- [Cd(C3H2O4)2(H2O)3]²⁻(aq), octahedral, singlet, ligand bound by 3 carboxyl O; ligand, in any protonation state: malonate: ωB97M-V/SMD//B3LYP-D4 with 12 explicit outer waters (remark: a structure keeps a stray imaginary mode) total intrinsic atomic orbital charge on the outer waters -0.45 e
- [Y(SO4)2(H2O)6]− in water, square antiprismatic, singlet, ligand bound by 2 sulfuryl O; ligand, in any protonation state: sulfate: ωB97M-V/SMD//B3LYP-D4 with 12 explicit outer waters total intrinsic atomic orbital charge on the outer waters -0.09 e
- aqueous [Ti(NO3)(H2O)5]²⁺ ion, pentagonal bipyramidal, doublet, ligand bound by 2 O; ligand, in any protonation state: nitrate: ωB97M-V/SMD//B3LYP-D4 with 12 explicit outer waters total intrinsic atomic orbital charge on the outer waters 0.72 e
- [Co(C2H4NO2)2(H2O)2]+ in aqueous media, octahedral, singlet, ligand bound by 2 amine N and 2 carboxyl O; ligand, in any protonation state: glycinate: ωB97M-V/SMD//B3LYP-D4 with 12 explicit outer waters total intrinsic atomic orbital charge on the outer waters 0.25 e
- aqueous [Mg(C2H5O7P2)(H2O)4]⁻, octahedral, singlet, ligand bound by 2 phosphoryl O, protonated at alcohol O and phosphoryl O; ligand, in any protonation state: 1-hydroxyethane-1,1-diphosphonate: ωB97M-V/SMD//B3LYP-D4 with 12 explicit outer waters total intrinsic atomic orbital charge on the outer waters -0.25 e
- aqueous-phase [Ta(C5H9NO2)(OH)5], octahedral, singlet, ligand bound by 1 carboxyl O, protonated at amine N; ligand, in any protonation state: L-prolinate: ωB97M-V/SMD//B3LYP-D4 with 12 explicit outer waters total intrinsic atomic orbital charge on the outer waters -0.05 e
- aqueous-phase [Sn(H2PO4)2(H2O)], trigonal pyramidal, singlet, ligand bound by 2 phosphoryl O, protonated at phosphoryl O ×4; ligand, in any protonation state: phosphate: ωB97M-V/SMD//B3LYP-D4 with 12 explicit outer waters total intrinsic atomic orbital charge on the outer waters 0.25 e
- aqueous-phase [Hf(C4H2O4)(OH)2(H2O)5], dodecahedral, singlet, ligand bound by 1 carboxyl O; ligand, in any protonation state: maleate: ωB97M-V/SMD//B3LYP-D4 with 12 explicit outer waters total intrinsic atomic orbital charge on the outer waters -0.08 e